Calculated properties

According to hybrid DFT (HSE06), C12H10CdCl2N2O6 (P21/c, #14) has a computed bandgap energy of 4.60 eV.
According to hybrid DFT (HSE06), Tl2AgMnBr6 (R-3, #148) has a computed bandgap energy of 0.00 eV.
According to hybrid DFT (HSE06), Hf3Pt4Sb4 (I-42m, #121) has a computed bandgap energy of 1.28 eV.
According to hybrid DFT (HSE06), MnSi(BO3)2 (R-3, #148) has a computed bandgap energy of 6.29 eV.